Computed values

hexagonal LuZnGe [P63/mmc] by DFT (PBEsol) → volumetric mass density 9.496 g cm⁻³, mean nearest-neighbour distance 2.607 Å, lattice parameter a 4.161 Å, c-axis lattice parameter 7.299 Å, average nearest-neighbor distance at the 12-coordinate Lu site 3.017 Å
hexagonal SrAu3Ga2 [P6/mmm] by r2SCAN meta-GGA → volumetric mass density 10.96 g cm⁻³, lattice parameter a 5.961 Å, c-axis lattice parameter 4.027 Å, average nearest-neighbor distance at the 8-coordinate Au site 2.815 Å
rhombohedral AgScSeTe [R3m] by DFT (PBEsol) → volumetric mass density 6.150 g cm⁻³, mean nearest-neighbour distance 2.632 Å, lattice parameter a 4.394 Å, c-axis lattice parameter 17.41 Å, average nearest-neighbor distance at the 4-coordinate Ag site 2.650 Å
tetragonal BeCaO2 [I-42d] by HSE06 hybrid DFT → volumetric mass density 3.313 g cm⁻³, mean nearest-neighbour distance 1.827 Å, lattice parameter a 5.013 Å, c-axis lattice parameter 6.468 Å, average nearest-neighbor distance at the 4-coordinate Ca site 2.308 Å
Sr2Ni2SiGe5 [Amm2] by r2SCAN meta-GGA → volumetric mass density 6.080 g cm⁻³, mean nearest-neighbour distance 2.530 Å, lattice parameter a 6.156 Å, b-axis length 6.166 Å, c-axis lattice parameter 9.842 Å, average nearest-neighbor distance at the 5-coordinate Ni site 2.392 Å
HfCu4Zn [F-43m], -1.5% uniaxial strain along [110] by r2SCAN meta-GGA → volumetric mass density 10.38 g cm⁻³, mean nearest-neighbour distance 2.530 Å, shortest Hf–X distance (X in the first shell) 2.814 Å, maximum first-shell bond length around hafnium 2.967 Å, average lateral strain 0.436 %
tetragonal WS3 [P-421m] by DFT (PBEsol) → volumetric mass density 4.644 g cm⁻³, mean nearest-neighbour distance 2.228 Å, lattice parameter a 9.219 Å, c-axis lattice parameter 4.713 Å, mean distance between the S site and its first-shell neighbors 2.302 Å
hexagonal AsS [P63/mmc] by r²SCAN+D3(BJ) → volumetric mass density 4.844 g cm⁻³, mean nearest-neighbour distance 2.670 Å, lattice parameter a 3.454 Å, c-axis lattice parameter 7.101 Å, d_min(As–any atom) 2.670 Å; vs expt.: AsS (monoclinic): density = 3.5 g/cm³ (298 K)